- V2MoCr(110) slab (space group P4/mmm, No. 123), d_slab = 6.3 Å: DFT (r2SCAN) surface formation energy 3.05 J/m2
- Ga2Al3N5(100) slab (space group C2/m, No. 12), d_slab = 9.8 Å: r2SCAN+D3(BJ)-ATM surface formation energy 2.11 J/m2
- BaAg4Sb2 (space group P42/mnm), (100) surface, 8.5 Å film: r2SCAN+SOC surface formation energy 0.53 J/m2
- Ga4AlP3Sb2 (space group Cm), (010) surface, 6.1 Å film: PET-OMat-S (machine-learned potential) surface formation energy 0.60 J/m2